First-principles data

Crystal & Space group & System & Theory & Remark & Surface energy per unit area [J/m²] \\
\hline
SrMgNiGa & R3m & (11-20) surface, 4.2 Å film & HSE12s & doubtful: it includes the strain energy of another functional's geometry & 0.78 \\
monoclinic RbZnInAs$_{2}$ & C2/m & (100) slab, 13.5 Å film & PET-OMAD-S (machine-learned potential) & - & 0.40 \\
CrRu3 & Imm2 & (100) surface, 4.0 Å film & DFT (PBEsol) & - & 3.43 \\
L10 VRh & - & (110) slab, 21.0 Å film & HSE06 hybrid DFT & doubtful: it includes the strain energy of another functional's geometry & 2.67 \\
tetragonal Cs$_{4}$TeHI & I4mm & (100) slab, 5.6 Å film & DFT (PBEsol) & - & 0.12 \\
tetragonal Pd$_{3}$ZnIn$_{2}$ & P4/mmm & (110) slab, 11.2 Å film & SevenNet-l3i5 (machine-learned potential) & - & 0.63 \\
Ga2Sn2Bi & P4/mbm & (100) surface, 8.5 Å film & HSE06 hybrid DFT & doubtful: it includes the strain energy of another functional's geometry & 0.36 \\
orthorhombic CaGa$_{2}$Sn & Pnma & (100) slab, 10.7 Å film & r2SCAN meta-GGA & - & 0.65 \\
V7Mo2 & C2/m & (100) surface, 9.0 Å film & SCAN+rVV10 & doubtful: it includes the strain energy of another functional's geometry & 3.31 \\
tetragonal Ti$_{3}$Fe$_{4}$Ga & P4/mmm & (110) slab, 4.1 Å film & MACE-MPA-0 (machine-learned potential) & - & 1.95 \\
hexagonal CaCu$_{2}$Al & P6$_{3}$/mmc & (10-10) slab, 10.9 Å film & r2SCAN meta-GGA & - & 1.45 \\
Rb2NiCl5 & I4mm & (100) surface, 7.0 Å film & PBEsol+SOC & doubtful: it includes the strain energy of another functional's geometry & 0.12 \\
tetragonal In$_{2}$GaPSb$_{2}$ & I-4m2 & (100) slab, 4.4 Å film & r²SCAN+SOC & doubtful: it includes the strain energy of another functional's geometry & 0.43 \\
La3RhAl3Ge2 & P-62m & (10-10) surface, 12.5 Å film & r²SCAN+D3(BJ)-ATM+SOC & doubtful: it includes the strain energy of another functional's geometry & 1.14 \\
orthorhombic BaHfSe$_{3}$ & Cmcm & (001) slab, 13.0 Å film & DFT (PBEsol) & - & 0.41 \\
monoclinic Sr$_{4}$Mg$_{3}$Zn$_{2}$ & C2/m & (110) slab, 17.0 Å film & PET-OMat-S (machine-learned potential) & - & 0.54 \\
hexagonal CoIn$_{6}$Bi$_{2}$ & P-62m & (10-10) slab, 13.8 Å film & r²SCAN+rVV10 & - & 0.49 \\
AgPSe & Pnma & (100) surface, 12.3 Å film & PET-MAD-S 1.6 (machine-learned potential) & - & 0.15 \\
tetragonal SrHfPt & P4/nmm & (100) slab, 7.0 Å film & DFT-LDA & doubtful: it includes the strain energy of another functional's geometry & 1.49 \\
orthorhombic Ba$_{2}$ZnBi$_{2}$ & Cmc2$_{1}$ & (100) slab, 9.7 Å film & LDA (VWN) & doubtful: it includes the strain energy of another functional's geometry & 0.66 \\
orthorhombic HfNiSi$_{3}$ & Cmmm & (100) slab, 5.8 Å film & MACE-MPA-0 (machine-learned potential) & - & 1.54 \\
tetragonal CaMgYZn & P4mm & (110) slab, 12.6 Å film & SCAN+rVV10 & doubtful: it includes the strain energy of another functional's geometry & 0.96 \\
Pb4CdS5 & I4/m & (001) surface, 8.8 Å film & r²SCAN+rVV10 & - & 0.41 \\
tetragonal Ti$_{5}$WMn$_{4}$ & P4/mmm & (110) slab, 8.4 Å film & DFT (PBEsol) & - & 2.66 \\
tetragonal ordered Cd$_{0.25}$Zn$_{0.75}$O & I-42m & (100) slab, 7.0 Å film & SevenNet-l3i5 (machine-learned potential) & - & 1.66 \\
tetragonal Ca$_{3}$Ga$_{2}$O$_{6}$ & I4/mmm & (101) slab, 3.7 Å film & r²SCAN+D3(BJ)-ATM & - & 1.05 \\
tetragonal Hf$_{2}$Au$_{3}$Cu & P4mm & (110) slab, 7.4 Å film & PET-MAD-S 1.6 (machine-learned potential) & - & 1.45 \\
tetragonal TaTi$_{2}$O$_{6}$ & P4$_{2}$/mnm & (001) slab, 13.4 Å film & r²SCAN+D3(BJ)-ATM & - & 1.49 \\
cubic CrAsSe & P2$_{1}$3 & (001) slab, 9.0 Å film & r2SCAN meta-GGA & - & 0.83 \\
hexagonal MnAl$_{5}$ & P-62m & (10-10) slab, 4.0 Å film & PET-OMat-S (machine-learned potential) & - & 1.18 \\
monoclinic CuSnBiSe$_{3}$ & P2$_{1}$/m & (001) slab, 8.8 Å film & r2SCAN meta-GGA & - & 0.18 \\
orthorhombic MgPb$_{2}$SSe$_{2}$ & Imm2 & (010) slab, 8.8 Å film & HSE06 hybrid DFT & - & 0.23 \\